First-principles data

Q: What does GGA-PBEsol give for substitutional bismuth on the niobium site (next to 2 C and 4 N) in monoclinic Ti₃Nb₂CN₄ [Cm] (1 of 6 replaced)?
A: The near-Fermi-level density of states (DOS, window half-width ≈ 0.4 eV) is 0.383 states/eV per atom.

Task: estimate the GGA-PBEsol result for cubic Ta₄Fe₄BiSb₃ [P-43m].
Answer: mixing energy relative to TaFeSb and TaFeBi in the F-43m structure 3.776 meV atom⁻¹

Q: What does GGA-PBEsol give for the (110) surface of Ta2V [I4/mmm] (4.5 Å film)?
A: The E_surf is 2.61 J/m2.

Task: estimate the HSE03 result for a (0001) film of MgTiO3 (about 9 Å thick).
Answer: calculated bandgap 5.00 eV